Relaxed structures from a DFT study of Hf on Al's site next to Si on Al's site in AlN (P63mc)

They can include metastable forms and reference structures, such as a clean host or a free molecule. Learned potentials proposed many of the starting structures, and made any amorphous part.

A periodic cell (Al148HfN150Si, charge +1, net moment 1 μB), relaxed in HSE06:
300
Lattice="15.5237 0 0 -7.7618 13.4439 0 0 0 14.9044" pbc="T T T"
Al -0.001 1.791 0.003
Al 3.099 1.791 -0.001
Al 9.254 1.876 0.019
Al 12.441 1.869 0.005
Al -1.541 4.502 0.004
Al 4.65 4.467 0.001
Al 7.744 4.504 0.003
Al 3.119 7.146 0.008
Al 6.204 7.13 0.015
Al -0.002 7.16 0.005
Al 9.315 7.17 0.002
Al 1.53 9.833 0.005
Si 4.708 9.779 0.025
Al 7.772 9.861 0.006
Al -6.191 12.548 0.003
Al -3.117 12.548 0
Al 6.275 12.52 0.008
N 4.668 9.835 1.801
N -0.001 1.791 1.898
N 3.102 1.791 1.896
N 6.208 1.792 1.896
N 9.306 1.808 1.91
N 12.423 1.807 1.897
N -1.548 4.488 1.901
N 1.553 4.482 1.895
N 4.654 4.478 1.897
N 7.755 4.487 1.901
N 10.866 4.486 1.898
N -3.102 7.172 1.896
N 0.006 7.173 1.9
N 3.108 7.169 1.895
N 6.208 7.162 1.903
N 9.312 7.17 1.898
N -4.657 9.859 1.894
N -1.545 9.86 1.892
N 1.565 9.864 1.889
N 7.76 9.855 1.896
N -6.205 12.546 1.899
N -3.104 12.547 1.898
N 0.003 12.549 1.891
N 6.223 12.541 1.894
N 3.134 12.564 1.93
Al 1.553 0.896 2.486
Al 4.655 0.896 2.484
Al 7.759 0.899 2.49
Al 10.869 0.921 2.5
Al 13.971 0.9 2.485
Al 0 3.586 2.485
Al 3.102 3.581 2.486
Al 6.207 3.583 2.487
Al 9.311 3.599 2.495
Al 12.421 3.599 2.491
Al -1.551 6.279 2.488
Al 1.55 6.269 2.487
Al 4.657 6.262 2.494
Al 7.767 6.271 2.494
Al 10.87 6.278 2.485
Al 3.095 8.95 2.483
Al 6.232 8.943 2.49
Al -3.101 8.964 2.481
Al 0.001 8.964 2.486
Al 9.322 8.96 2.486
Al 7.776 11.649 2.494
Al -4.653 11.65 2.487
Al -1.552 11.651 2.485
Al 1.558 11.666 2.482
Al 4.675 11.662 2.482
N 1.551 0.895 4.382
N 4.656 0.897 4.38
N 7.763 0.896 4.386
N 10.868 0.902 4.391
N 13.968 0.892 4.382
N 0 3.585 4.381
N 3.104 3.584 4.382
N 6.208 3.585 4.383
N 9.313 3.59 4.389
N 12.42 3.588 4.386
N -1.55 6.277 4.383
N 1.556 6.275 4.381
N 4.657 6.272 4.384
N 7.761 6.277 4.386
N 10.867 6.277 4.381
N -3.103 8.965 4.378
N 0.007 8.965 4.38
N 3.117 8.968 4.37
N 6.203 8.964 4.374
N 9.313 8.963 4.381
N 4.665 11.633 4.371
N 7.764 11.649 4.385
N -4.656 11.65 4.382
N -1.549 11.652 4.381
N 1.555 11.652 4.378
Al 0 1.792 4.968
Al 3.103 1.792 4.969
Al 6.207 1.792 4.968
Al 9.313 1.796 4.975
Al 12.42 1.796 4.977
Al -1.55 4.484 4.97
Al 1.552 4.48 4.97
Al 4.655 4.477 4.972
Al 7.759 4.482 4.973
Al 10.867 4.486 4.972
Al -3.104 7.173 4.968
Al 0.002 7.171 4.968
Al 3.106 7.168 4.969
Al 6.208 7.167 4.972
Al 9.316 7.171 4.972
Al -4.655 9.859 4.969
Al -1.551 9.86 4.966
Al 1.556 9.863 4.969
Al 4.661 9.857 4.988
Al 7.764 9.858 4.971
Al -6.206 12.548 4.971
Al -3.104 12.548 4.967
Al 0.002 12.547 4.971
Al 3.109 12.547 4.961
Al 6.212 12.544 4.972
N -0.001 1.792 6.864
N 3.102 1.792 6.866
N 6.207 1.793 6.864
N 9.316 1.792 6.873
N 12.417 1.792 6.874
N -1.551 4.482 6.865
N 1.552 4.481 6.867
N 4.655 4.482 6.868
N 7.759 4.483 6.868
N 10.866 4.484 6.866
N -3.105 7.171 6.865
N 0.002 7.17 6.864
N 3.105 7.171 6.863
N 6.207 7.172 6.867
N 9.313 7.171 6.868
N -4.658 9.858 6.865
N -1.552 9.858 6.862
N 1.556 9.859 6.867
N 4.658 9.86 6.878
N 7.76 9.857 6.866
N -6.212 12.547 6.868
N -3.106 12.548 6.863
N 0.003 12.545 6.87
N 3.107 12.546 6.864
N 6.206 12.544 6.87
Al 7.758 0.898 7.447
Al 9.314 3.589 7.45
Al 12.419 3.59 7.449
Al -1.553 6.275 7.449
Al -0.002 8.962 7.447
Al -1.555 11.65 7.446
Al -4.657 11.651 7.45
Al 1.55 0.897 7.453
Al 4.655 0.896 7.45
Al 10.866 0.893 7.46
Al 13.973 0.896 7.452
Al -0.001 3.584 7.452
Al 3.103 3.584 7.453
Al 6.207 3.584 7.452
Al 1.552 6.272 7.452
Al 4.656 6.272 7.453
Al 7.762 6.274 7.453
Al 10.867 6.276 7.452
Al -3.105 8.963 7.451
Al 3.104 8.958 7.453
Al 6.213 8.96 7.457
Al 9.315 8.963 7.454
Al 7.762 11.649 7.453
Al 1.556 11.652 7.457
Al 4.653 11.656 7.464
N 4.654 0.896 9.348
N 7.756 0.9 9.341
N 13.973 0.894 9.348
N 6.207 3.586 9.349
N 9.313 3.591 9.345
N 12.418 3.591 9.344
N -1.553 6.275 9.345
N 10.866 6.276 9.349
N -3.106 8.963 9.349
N -0.003 8.96 9.344
N 3.106 8.956 9.347
N -4.66 11.65 9.347
N -1.559 11.648 9.341
N 1.548 0.896 9.351
N 10.865 0.888 9.372
N -0.001 3.583 9.351
N 3.102 3.584 9.351
N 1.554 6.273 9.351
N 4.656 6.273 9.354
N 7.76 6.276 9.35
N 6.212 8.961 9.352
N 9.312 8.964 9.353
N 1.553 11.649 9.368
N 7.76 11.647 9.352
N 4.648 11.657 9.371
Al -0.002 1.792 9.941
Al 3.102 1.791 9.934
Al 6.204 1.794 9.933
Al 9.303 1.8 9.924
Al 12.427 1.802 9.923
Al -1.552 4.484 9.931
Al 1.55 4.479 9.935
Al 4.655 4.478 9.934
Al 7.758 4.483 9.931
Al 10.865 4.484 9.933
Al -3.105 7.17 9.933
Al -0.002 7.167 9.93
Al 3.104 7.165 9.937
Al 6.209 7.167 9.935
Al 9.314 7.17 9.934
Al 1.55 9.843 9.921
Al -4.657 9.859 9.934
Al -1.555 9.858 9.931
Al 4.658 9.854 9.919
Al 7.762 9.857 9.938
Al -6.209 12.548 9.932
Al -3.11 12.548 9.93
Al -0.016 12.554 9.917
Al 6.215 12.551 9.934
Al 3.098 12.546 9.97
N -0.01 1.787 11.843
N 3.099 1.791 11.833
N 6.203 1.795 11.832
N 9.3 1.808 11.816
N 12.434 1.816 11.814
N -1.548 4.488 11.828
N 1.551 4.481 11.835
N 4.653 4.479 11.833
N 7.753 4.488 11.829
N 10.864 4.486 11.833
N -3.104 7.171 11.832
N 0 7.163 11.827
N 3.108 7.173 11.846
N 6.205 7.171 11.84
N 9.312 7.17 11.833
N 1.557 9.825 11.821
N -4.66 9.858 11.834
N -1.55 9.858 11.833
N 4.661 9.853 11.812
N 7.753 9.851 11.848
N -6.208 12.547 11.829
N -3.114 12.549 11.827
N 6.224 12.546 11.834
N -0.03 12.558 11.808
N 3.084 12.536 11.931
Al 1.548 0.895 12.418
Al 4.652 0.896 12.415
Al 7.757 0.901 12.41
Al 13.954 0.891 12.427
Al 10.877 0.964 12.383
Al -0.004 3.584 12.418
Al 3.101 3.581 12.417
Al 6.206 3.585 12.416
Al 9.306 3.599 12.416
Al 12.424 3.605 12.413
Al -1.553 6.275 12.416
Al 1.549 6.271 12.415
Al 4.657 6.264 12.417
Al 7.762 6.275 12.415
Al 10.867 6.278 12.417
Al -0.006 8.947 12.412
Al -3.106 8.962 12.416
Al 3.123 8.965 12.394
Al 6.2 8.957 12.401
Al 9.316 8.958 12.418
Al 1.479 11.615 12.358
Al 4.705 11.635 12.408
Al 7.777 11.649 12.415
Al -4.658 11.651 12.416
Al -1.57 11.652 12.413
N 1.405 11.56 14.235
N 1.546 0.893 14.318
N 4.65 0.895 14.316
N 7.758 0.898 14.314
N 13.95 0.874 14.334
N 10.833 1.145 14.275
N -0.002 3.585 14.319
N 3.1 3.583 14.316
N 6.205 3.587 14.318
N 9.288 3.641 14.315
N 12.436 3.634 14.312
N -1.547 6.283 14.315
N 1.563 6.286 14.317
N 4.657 6.262 14.318
N 7.754 6.292 14.315
N 10.866 6.287 14.316
N 0.006 8.937 14.313
N -3.105 8.962 14.315
N 9.302 8.959 14.317
N 4.837 11.391 14.325
N -4.657 11.647 14.314
N -1.583 11.648 14.311
N 7.799 11.639 14.313
N 6.148 8.948 14.353
N 3.211 9.005 14.352
Hf 3.133 12.611 14.683
Al 6.198 1.793 14.902
Al 1.553 4.48 14.902
Al 10.864 4.499 14.902
Al -3.103 7.173 14.902
Al -4.657 9.858 14.901
Al -1.552 9.857 14.897
Al -0.049 12.544 14.903

A periodic cell (Al148HfN150Si), relaxed in HSE06:
300
Lattice="15.5237 0 0 -7.7618 13.4439 0 0 0 14.9044" pbc="T T T"
Al 3.106 1.791 -0.001
Al 6.207 1.797 0
Al -1.54 4.501 0
Al 1.555 4.473 -0.001
Al 4.662 4.464 0.002
Al 7.747 4.507 -0.001
Al -3.101 7.176 0
Al 0.018 7.182 0.003
Al 6.171 7.204 0.005
Al 9.302 7.179 0.001
Al 1.692 9.883 0.04
Al 7.705 9.864 -0.001
Al -6.185 12.548 0.003
Al -3.121 12.546 0.003
Si 4.36 10.021 0.091
N -0.003 1.787 1.896
N 3.104 1.788 1.897
N 6.21 1.788 1.899
N 9.31 1.802 1.898
N 12.42 1.8 1.899
N -1.549 4.482 1.898
N 1.553 4.474 1.897
N 4.656 4.471 1.9
N 7.758 4.482 1.898
N 10.866 4.484 1.898
N -3.105 7.169 1.899
N 0 7.16 1.903
N 3.106 7.161 1.896
N 6.209 7.154 1.904
N 9.312 7.17 1.899
N 4.678 9.821 1.887
N -4.659 9.858 1.895
N -1.554 9.856 1.9
N 7.762 9.859 1.9
N -6.21 12.547 1.901
N -3.108 12.546 1.901
N -0.001 12.542 1.895
N 6.196 12.537 1.883
N 1.539 9.837 1.95
N 3.089 12.572 2.017
Al 1.552 0.894 2.483
Al 4.656 0.894 2.484
Al 7.763 0.895 2.486
Al 10.862 0.938 2.517
Al 13.966 0.892 2.481
Al -0.001 3.582 2.482
Al 3.104 3.579 2.484
Al 6.21 3.581 2.485
Al 9.311 3.594 2.485
Al 12.421 3.594 2.485
Al -1.553 6.272 2.484
Al 1.551 6.266 2.484
Al 4.658 6.263 2.486
Al 7.762 6.27 2.483
Al 10.866 6.277 2.483
Al -0.012 8.948 2.492
Al 3.096 8.947 2.505
Al 6.23 8.937 2.476
Al -3.107 8.962 2.479
Al 9.315 8.963 2.478
Al -4.659 11.647 2.486
Al -1.558 11.645 2.487
Al 1.527 11.625 2.532
Al 4.658 11.627 2.512
Al 7.761 11.647 2.483
N 1.552 0.894 4.38
N 4.657 0.894 4.381
N 7.764 0.893 4.386
N 10.866 0.91 4.406
N 13.967 0.891 4.381
N -0.002 3.582 4.379
N 3.104 3.581 4.381
N 6.211 3.582 4.382
N 9.313 3.587 4.383
N 12.419 3.587 4.383
N -1.555 6.271 4.382
N 1.552 6.269 4.382
N 4.657 6.267 4.383
N 7.764 6.271 4.381
N 10.866 6.274 4.382
N -3.108 8.961 4.379
N -0.008 8.954 4.394
N 3.111 8.956 4.396
N 6.211 8.957 4.38
N 9.315 8.961 4.378
N -4.658 11.648 4.382
N -1.554 11.65 4.385
N 1.541 11.646 4.414
N 4.662 11.638 4.396
N 7.76 11.651 4.38
Al 0 1.79 4.963
Al 3.104 1.79 4.967
Al 6.208 1.791 4.967
Al 9.31 1.799 4.98
Al 12.422 1.799 4.977
Al -1.552 4.482 4.968
Al 1.552 4.476 4.966
Al 4.657 4.475 4.967
Al 7.761 4.482 4.97
Al 10.866 4.484 4.969
Al -3.106 7.17 4.968
Al -0.003 7.163 4.969
Al 3.106 7.158 4.97
Al 6.211 7.164 4.964
Al 9.314 7.17 4.968
Al 1.546 9.848 4.975
Al 4.664 9.847 4.982
Al -4.659 9.855 4.968
Al -1.558 9.854 4.97
Al 7.764 9.855 4.962
Al -6.209 12.546 4.965
Al -3.107 12.546 4.967
Al -0.008 12.548 4.983
Al 3.103 12.549 4.966
Al 6.212 12.545 4.975
N 0.002 1.793 6.859
N 3.105 1.79 6.863
N 6.208 1.792 6.863
N 9.313 1.795 6.875
N 12.419 1.795 6.872
N -1.552 4.481 6.865
N 1.552 4.477 6.862
N 4.657 4.477 6.864
N 7.761 4.482 6.867
N 10.866 4.483 6.866
N -3.106 7.17 6.867
N -0.001 7.165 6.864
N 3.105 7.161 6.864
N 6.21 7.166 6.859
N 9.313 7.171 6.867
N -4.659 9.856 6.866
N -1.557 9.856 6.865
N 1.551 9.855 6.872
N 4.659 9.857 6.874
N 7.764 9.856 6.857
N -6.209 12.547 6.861
N -3.107 12.547 6.863
N -0.003 12.547 6.878
N 3.105 12.548 6.868
N 6.211 12.547 6.871
Al 1.553 0.895 7.447
Al 4.657 0.895 7.45
Al 13.975 0.901 7.445
Al 0 3.584 7.449
Al 3.105 3.582 7.449
Al 1.549 6.268 7.448
Al 4.661 6.269 7.449
Al -0.006 8.957 7.448
Al 3.103 8.953 7.443
Al 6.217 8.956 7.445
Al -4.658 11.649 7.45
Al 7.767 11.645 7.446
Al 7.758 0.9 7.452
Al 10.867 0.896 7.456
Al 6.21 3.584 7.451
Al 9.314 3.59 7.455
Al 12.419 3.59 7.453
Al -1.554 6.273 7.453
Al 7.761 6.275 7.455
Al 10.865 6.276 7.454
Al -3.107 8.961 7.456
Al 9.313 8.962 7.456
Al -1.559 11.646 7.451
Al 1.554 11.65 7.454
Al 4.656 11.653 7.453
N 1.553 0.895 9.344
N 4.658 0.895 9.346
N 7.759 0.903 9.343
N 13.976 0.907 9.335
N 0 3.586 9.346
N 3.105 3.583 9.346
N 6.211 3.585 9.348
N 12.418 3.592 9.348
N 1.547 6.268 9.341
N 4.664 6.27 9.343
N 3.103 8.95 9.332
N -0.005 8.959 9.342
N 6.216 8.958 9.334
N -4.656 11.648 9.346
N -1.559 11.645 9.344
N 7.771 11.643 9.339
N 10.867 0.896 9.361
N 9.314 3.591 9.351
N -1.554 6.276 9.35
N 7.759 6.277 9.353
N 10.865 6.277 9.352
N -3.106 8.963 9.354
N 9.311 8.964 9.355
N 1.556 11.653 9.361
N 4.658 11.657 9.356
Al 0.005 1.796 9.932
Al 3.106 1.791 9.933
Al 6.207 1.794 9.935
Al 9.309 1.8 9.931
Al 12.426 1.8 9.926
Al -1.55 4.485 9.935
Al 1.553 4.479 9.933
Al 4.658 4.479 9.933
Al 7.759 4.486 9.938
Al 10.866 4.486 9.938
Al -3.105 7.171 9.939
Al 0 7.17 9.937
Al 3.105 7.155 9.917
Al 6.208 7.175 9.945
Al 9.312 7.172 9.941
Al 1.553 9.844 9.916
Al 4.66 9.844 9.899
Al -4.659 9.858 9.94
Al -1.55 9.855 9.941
Al 7.755 9.855 9.946
Al -6.206 12.546 9.93
Al -3.107 12.546 9.932
Al -0.014 12.554 9.913
Al 3.106 12.55 9.949
Al 6.23 12.559 9.902
N 0.008 1.798 11.83
N 3.107 1.791 11.83
N 6.207 1.795 11.832
N 9.306 1.803 11.825
N 12.433 1.806 11.819
N -1.547 4.488 11.832
N 1.554 4.476 11.83
N 4.658 4.475 11.829
N 7.756 4.492 11.836
N 10.867 4.487 11.836
N 3.105 7.142 11.804
N -3.104 7.172 11.836
N 0.005 7.172 11.835
N 6.2 7.185 11.847
N 9.309 7.174 11.837
N 1.563 9.837 11.806
N 4.651 9.844 11.776
N -4.662 9.857 11.84
N -1.542 9.855 11.842
N -6.201 12.549 11.825
N -3.109 12.548 11.828
N -0.027 12.56 11.798
N 6.249 12.571 11.783
N 7.739 9.857 11.85
N 3.112 12.545 11.889
Al 1.499 11.63 12.342
Al 4.73 11.627 12.312
Al 1.556 0.896 12.416
Al 4.657 0.895 12.418
Al 7.759 0.899 12.413
Al 10.872 0.94 12.404
Al 13.98 0.903 12.405
Al 0.002 3.588 12.418
Al 3.106 3.582 12.417
Al 6.209 3.586 12.419
Al 9.309 3.599 12.42
Al 12.424 3.598 12.42
Al -1.548 6.281 12.423
Al 1.554 6.267 12.415
Al 4.656 6.265 12.419
Al 7.751 6.287 12.427
Al 10.864 6.282 12.423
Al 3.122 8.931 12.37
Al -3.102 8.964 12.425
Al 0.019 8.961 12.445
Al 9.301 8.965 12.428
Al -4.656 11.651 12.419
Al -1.563 11.651 12.416
Al 7.776 11.655 12.414
Al 6.168 8.978 12.47
N 1.358 11.616 14.21
N 4.911 11.559 14.171
N 1.556 0.896 14.316
N 4.657 0.895 14.318
N 7.761 0.907 14.316
N 13.976 0.902 14.31
N 10.88 1.026 14.286
N 0.001 3.586 14.317
N 3.106 3.578 14.316
N 6.212 3.582 14.317
N 9.3 3.622 14.317
N 12.434 3.622 14.317
N 4.668 6.236 14.316
N -1.542 6.289 14.32
N 1.556 6.258 14.315
N 7.739 6.304 14.323
N 10.862 6.288 14.32
N 3.183 8.851 14.253
N -3.099 8.966 14.322
N 0.056 8.97 14.342
N 9.284 8.97 14.324
N -4.654 11.649 14.315
N -1.594 11.649 14.313
N 7.818 11.654 14.311
N 6.07 9.024 14.382
Al 0.007 1.798 14.901
Al 9.306 1.835 14.9
Al 12.436 1.837 14.901
Al 10.866 4.496 14.902
Al 3.124 7.112 14.898
Al -4.666 9.857 14.9
Al -1.524 9.854 14.901
Hf 3.108 12.38 14.858
Al -0.078 12.56 14.899
Al 6.302 12.555 14.885

A periodic cell (Al148HfN150Si, charge -1, net moment 1 μB), relaxed in HSE06:
300
Lattice="15.5237 0 0 -7.7618 13.4439 0 0 0 14.9044" pbc="T T T"
Al 12.4 1.717 0.033
Al 3.109 1.791 0.005
Al 6.22 1.787 0.011
Al 9.332 1.756 0.005
Al -1.56 4.467 0.002
Al 1.551 4.482 0.005
Al 4.66 4.479 0.005
Al 7.772 4.468 0.001
Al 10.871 4.465 0.01
Al -3.102 7.169 0.008
Al 0.009 7.184 0.002
Al 9.318 7.166 0.003
Al -4.651 9.859 0.003
Al -1.535 9.864 0.01
Al 1.609 9.914 0.033
Al -3.088 12.546 0.001
Al 0.041 12.552 0.005
N 4.653 9.699 1.828
N 6.346 12.632 1.828
N 0.014 1.821 1.896
N 3.109 1.796 1.901
N 6.217 1.789 1.91
N 9.298 1.834 1.897
N 12.402 1.798 1.935
N -1.552 4.486 1.899
N 1.553 4.482 1.901
N 4.657 4.477 1.901
N 7.755 4.488 1.896
N 10.865 4.488 1.909
N 3.087 7.145 1.896
N 6.219 7.149 1.893
N -3.107 7.172 1.905
N -0.004 7.168 1.899
N 9.314 7.172 1.901
N -4.658 9.859 1.901
N -1.559 9.858 1.909
N 1.54 9.871 1.935
N 7.759 9.861 1.889
N -0.043 12.542 1.897
N -6.186 12.551 1.893
N -3.114 12.551 1.896
Hf 4.445 11.774 2.161
Al 1.553 0.899 2.48
Al 4.66 0.897 2.488
Al 7.779 0.887 2.506
Al 13.991 0.931 2.496
Al 0.002 3.598 2.491
Al 3.104 3.586 2.487
Al 6.211 3.583 2.488
Al 9.299 3.61 2.495
Al 12.423 3.6 2.501
Al -1.555 6.276 2.488
Al 1.543 6.266 2.491
Al 4.655 6.272 2.48
Al 7.762 6.272 2.487
Al 10.865 6.279 2.493
Al 3.085 8.929 2.496
Al 6.215 8.939 2.483
Al -3.109 8.963 2.493
Al -0.01 8.953 2.501
Al 9.31 8.966 2.483
Al -4.655 11.653 2.487
Al -1.581 11.653 2.495
Al 7.785 11.659 2.483
Al 10.813 1.033 2.658
Al 1.408 11.631 2.658
N 2.807 12.72 2.819
N 1.552 0.902 4.381
N 4.65 0.899 4.388
N 7.758 0.899 4.408
N 13.973 0.916 4.392
N 0.001 3.594 4.39
N 3.102 3.587 4.386
N 6.204 3.59 4.388
N 9.289 3.625 4.393
N 12.433 3.628 4.396
N -1.559 6.278 4.386
N 1.545 6.27 4.39
N 4.653 6.272 4.381
N 7.754 6.285 4.385
N 10.861 6.283 4.39
N -0.029 8.93 4.396
N -3.115 8.964 4.39
N 3.089 8.952 4.392
N 6.206 8.956 4.379
N 9.307 8.967 4.381
N 4.681 11.638 4.448
N -4.67 11.653 4.385
N -1.599 11.654 4.393
N 7.766 11.659 4.379
N 10.864 1.092 4.558
N 1.382 11.557 4.558
Al 3.04 12.586 4.756
Al 0.003 1.798 4.974
Al 3.101 1.796 4.971
Al 6.202 1.797 4.976
Al 12.447 1.849 5.028
Al 9.278 1.85 5.039
Al -1.547 4.498 4.981
Al 1.552 4.482 4.977
Al 4.653 4.484 4.971
Al 7.746 4.502 4.98
Al 10.861 4.488 4.978
Al -3.109 7.173 4.975
Al -0.011 7.158 4.981
Al 3.102 7.166 4.974
Al 6.202 7.176 4.968
Al 9.307 7.177 4.97
Al 1.518 9.807 5.028
Al -4.666 9.862 4.97
Al -1.561 9.861 4.978
Al 4.648 9.875 4.965
Al 7.749 9.867 4.96
Al 6.192 12.548 4.965
Al -6.218 12.553 4.968
Al -3.13 12.552 4.98
Al -0.067 12.551 5.039
N 3.079 12.563 6.811
N 0.01 1.803 6.87
N 3.102 1.797 6.87
N 6.193 1.803 6.875
N 9.273 1.823 6.92
N 12.447 1.821 6.913
N -1.549 4.492 6.88
N 1.552 4.482 6.874
N 4.653 4.482 6.87
N 7.752 4.493 6.878
N 10.862 4.488 6.879
N -3.107 7.172 6.876
N -0.007 7.163 6.88
N 3.101 7.157 6.87
N 6.206 7.168 6.866
N 9.311 7.174 6.87
N 1.542 9.822 6.913
N 4.649 9.841 6.872
N -4.661 9.861 6.87
N -1.56 9.86 6.879
N 7.76 9.861 6.859
N -6.209 12.553 6.866
N -3.12 12.552 6.878
N -0.047 12.568 6.92
N 6.221 12.564 6.872
Al 10.859 0.897 7.393
Al 6.205 8.965 7.441
Al 1.548 11.658 7.393
Al 4.63 11.668 7.373
Al 7.758 11.655 7.441
Al 1.553 0.899 7.454
Al 4.65 0.899 7.461
Al 7.74 0.91 7.483
Al 13.982 0.904 7.457
Al -0.001 3.59 7.46
Al 3.103 3.587 7.457
Al 6.204 3.59 7.461
Al 9.306 3.605 7.477
Al 12.42 3.602 7.474
Al -1.556 6.277 7.469
Al 1.548 6.273 7.46
Al 4.655 6.273 7.454
Al 7.757 6.281 7.458
Al 10.863 6.279 7.46
Al -3.11 8.964 7.46
Al -0.013 8.954 7.474
Al 3.104 8.951 7.457
Al 9.309 8.966 7.45
Al -1.573 11.65 7.477
Al -4.666 11.653 7.458
N 10.865 0.905 9.317
N 13.981 0.906 9.349
N 3.102 8.95 9.349
N 6.22 8.955 9.336
N 9.319 8.961 9.348
N 1.544 11.65 9.317
N 4.662 11.649 9.304
N 7.774 11.647 9.336
N 1.556 0.899 9.351
N 4.655 0.897 9.36
N 7.751 0.903 9.372
N -0.001 3.59 9.358
N 3.105 3.586 9.356
N 6.208 3.587 9.36
N 9.314 3.599 9.369
N 12.419 3.599 9.365
N -1.554 6.275 9.367
N 1.548 6.273 9.358
N 4.658 6.27 9.351
N 7.764 6.274 9.356
N 10.867 6.277 9.359
N -3.107 8.961 9.359
N -0.012 8.957 9.365
N -1.564 11.645 9.369
N -4.656 11.651 9.355
Al 0.004 1.796 9.936
Al 3.105 1.793 9.943
Al 9.318 1.793 9.92
Al 12.414 1.792 9.911
Al 1.552 4.482 9.943
Al 4.657 4.482 9.943
Al 7.76 4.483 9.948
Al -3.106 7.172 9.948
Al 3.105 7.166 9.936
Al 6.21 7.169 9.932
Al 9.315 7.171 9.94
Al -4.657 9.859 9.94
Al 1.551 9.864 9.911
Al 4.66 9.855 9.887
Al 7.765 9.858 9.922
Al -6.208 12.549 9.932
Al -3.107 12.549 9.948
Al 0.002 12.545 9.92
Al 3.105 12.548 9.866
Al 6.215 12.549 9.887
Al 6.206 1.795 9.951
Al -1.553 4.483 9.952
Al 10.868 4.487 9.952
Al -0.001 7.171 9.952
Al -1.556 9.856 9.952
N 0.01 1.798 11.83
N 3.109 1.793 11.84
N 6.211 1.792 11.846
N 9.319 1.786 11.822
N 12.415 1.788 11.813
N 1.554 4.481 11.839
N 4.659 4.478 11.84
N 7.766 4.475 11.844
N 10.871 4.479 11.847
N -3.104 7.17 11.845
N 3.105 7.16 11.83
N 6.215 7.159 11.828
N 9.319 7.167 11.838
N 4.664 9.833 11.78
N -4.652 9.857 11.838
N -1.548 9.857 11.847
N 1.555 9.865 11.813
N 7.771 9.854 11.818
N -6.197 12.55 11.828
N -3.097 12.548 11.844
N 0.009 12.547 11.822
N 3.123 12.538 11.761
N 6.236 12.556 11.78
N -1.555 4.479 11.85
N 0.002 7.174 11.85
Al 4.685 11.636 12.299
Al 1.555 0.896 12.421
Al 4.661 0.896 12.43
Al 7.77 0.892 12.415
Al 10.87 0.868 12.375
Al 13.972 0.9 12.387
Al 0.002 3.585 12.425
Al 3.106 3.585 12.427
Al 6.212 3.583 12.43
Al 9.321 3.572 12.421
Al 12.417 3.566 12.433
Al -1.551 6.274 12.432
Al 1.554 6.273 12.425
Al 4.659 6.273 12.421
Al 7.766 6.269 12.423
Al 10.87 6.27 12.431
Al -3.099 8.963 12.431
Al 0.016 8.975 12.433
Al 3.103 8.961 12.387
Al 6.216 8.956 12.395
Al 9.318 8.961 12.421
Al 7.771 11.65 12.395
Al -4.65 11.651 12.423
Al -1.537 11.653 12.421
Al 1.579 11.663 12.375
N 4.721 11.615 14.164
N 10.86 0.782 14.276
N 1.556 0.897 14.319
N 4.664 0.896 14.326
N 7.769 0.893 14.318
N 13.978 0.917 14.28
N 12.41 3.541 14.335
N 0.002 3.588 14.319
N 3.106 3.585 14.323
N 6.213 3.58 14.326
N 9.327 3.558 14.319
N -1.55 6.273 14.328
N 1.551 6.271 14.319
N 4.659 6.272 14.319
N 7.771 6.263 14.318
N 10.872 6.264 14.328
N 3.09 8.948 14.28
N 6.223 8.948 14.287
N -3.093 8.963 14.328
N 0.035 8.994 14.335
N 9.321 8.959 14.318
N -4.642 11.65 14.318
N 7.782 11.648 14.287
N -1.521 11.655 14.319
N 1.648 11.715 14.276
Al 4.642 9.817 14.844
Al 6.239 12.582 14.844
Al 0 1.797 14.902
Al 3.102 7.168 14.902
Al 6.217 7.165 14.902
Al 7.76 9.861 14.891
Al -6.201 12.545 14.902
Si 3.249 12.465 14.892
